First-principles data

urea phase IV (CH4N2O), at 1 GPa
functional: r2SCAN+D3(BJ)
hole mass (harmonic mean over directions): 3.703 m_e